First-principles data

## V_O near the interface of SiO2 and Si3N4, with SiO2 on top, interface 1, depth 1.5 Å into a-SiO2, 2 silicon neighbors
HISS results
remark: one site in one model; shallow levels aren't counted; includes a wider rearrangement of the stack
stable charge with the Fermi level at the VBM of amorphous Si3N4: 2 e
stable charge with the Fermi level at the CBM of amorphous Si3N4: 0.00 e